Simulation summary

Within r2SCAN meta-GGA, Cu2Sn2Si3P6 in I-42m is found to have a ρ of 3.92 g/cc, an energy relative to the most stable decomposition products of 97 meV per atom and an atomisation energy per atom of 3.86 eV per atom.

monoclinic Li2GeO3 (lithium metagermanate) in C2/m was studied in r2SCAN meta-GGA, where its ρ equals 4.45 g/cc and its atomisation energy per atom equals 4.73 eV per atom. As measured, Li2GeO3 (Cmc21) has a density of 3.53 g/cm³ (294 K).

Within r2SCAN meta-GGA, orthorhombic Sr2Ti5O12 in Amm2 is found to have a ρ of 4.55 g/cc, an energy relative to the most stable decomposition products of 31 meV per atom and an atomisation energy per atom of 6.58 eV per atom.

Within r2SCAN meta-GGA, α-sodium trioxovanadate(V) in C2/c is found to have a ρ of 2.92 g/cc, an energy relative to the most stable decomposition products of -45 meV per atom and an atomisation energy per atom of 5.36 eV per atom. Measurements on it find a density of 2.91 g/cm³ (α, monoclinic, single crystal, calculated from measured cell, X-ray density).

Within r2SCAN+rVV10, tetragonal AgAlSnSe4 in I-4 is found to have a ρ of 5.06 g/cc, an energy relative to the most stable decomposition products of 14 meV per atom and an atomisation energy per atom of 3.61 eV per atom.

Within r2SCAN+U, monoclinic Cu3HfTa3O11 in Cc is found to have a ρ of 8.43 g/cc and an energy relative to the most stable decomposition products of 43 meV per atom.

Within r2SCAN meta-GGA, Pd4BH3 in Pbam is found to have a ρ of 9.37 g/cc, an energy relative to the most stable decomposition products of 83 meV per atom, an atomisation energy per atom of 3.78 eV per atom and a D(E_F) of 0.20 per eV per atom.

Within r2SCAN meta-GGA, rhombohedral Tl2Si2O5 in R32 is found to have a ρ of 5.73 g/cc, an energy relative to the most stable decomposition products of 56 meV per atom and an atomisation energy per atom of 5.31 eV per atom.

Within r2SCAN meta-GGA, hexagonal Hf2BAs in P6_3/mmc is found to have a ρ of 10.91 g/cc, an energy relative to the most stable decomposition products of 79 meV per atom, an atomisation energy per atom of 6.41 eV per atom and a D(E_F) of 0.27 per eV per atom.

Within r2SCAN+U, monoclinic iron(III) phosphate is found to have a ρ of 3.01 g/cc and an energy relative to the most stable decomposition products of 11 meV per atom. In the lab, it shows a density of 3.049 g/cm³ (γ, crystal structure).

Within r2SCAN meta-GGA, CaCoO2 in R-3m is found to have a ρ of 4.79 g/cc, an energy relative to the most stable decomposition products of 112 meV per atom and an atomisation energy per atom of 5.22 eV per atom.

Within r2SCAN+rVV10, rhombohedral Ag3BO3 (silver orthoborate) in R32 is found to have a ρ of 6.97 g/cc, an energy relative to the most stable decomposition products of 58 meV per atom, an atomisation energy per atom of 4.44 eV per atom and a D(E_F) of 0.17 per eV per atom.

tetragonal Mg31ZnO32 in P4/mmm was studied in r2SCAN meta-GGA, where its ρ equals 3.71 g/cc, its energy relative to the most stable decomposition products equals 3 meV per atom and its atomisation energy per atom equals 5.20 eV per atom.

tetragonal SnGe4Si3 in I-42m was studied in r2SCAN meta-GGA, where its ρ equals 4.47 g/cc, its energy relative to the most stable decomposition products equals 42 meV per atom and its atomisation energy per atom equals 4.06 eV per atom.

Within r2SCAN meta-GGA, monoclinic PON (phosphorus oxynitride) in Cc is found to have a ρ of 2.70 g/cc, an energy relative to the most stable decomposition products of -54 meV per atom and an atomisation energy per atom of 4.94 eV per atom.

Within r2SCAN meta-GGA, Mg2PdCu3 in P63/mmc is found to have a ρ of 6.51 g/cc, an energy relative to the most stable decomposition products of 59 meV per atom, an atomisation energy per atom of 3.44 eV per atom and a D(E_F) of 0.35 per eV per atom.